Simulation summary

Task: estimate the G0W0@r2SCAN result for SrCa$_2$Rh (Cmcm).
Answer: G0W0 electron lifetime at 2 eV 4.2 fs, electron IMFP at 2 eV (G0W0) 1.2 nm, electron IMFP at 5 eV (G0W0) 0.2 nm, G0W0 hole lifetime at 2 eV 4.6 fs and hot-hole inelastic mean free path λ$_h$ at 2 eV from one-shot GW 0.6 nm